1. InN$_{3}$Sc$_{2}$ (No. 164): DFT (r2SCAN) calculated energy gap 1.41 eV
2. Al$_{2}$AsP (No. 156): GW (G0W0 from PBEsol) calculated energy gap 1.94 eV